{"formula": "amorphous InGaZnO4", "case": "O atom (bonded to 1 Ga and 2 Zn at 1.84 to 1.98 Å), defect-free, quenched sample 4", "xc": "LAK on r2SCAN geometries", "remark": "such values missed their lab check; a learned potential made the glass", "¹⁷O quadrupolar coupling constant C_Q [MHz]": 3.93}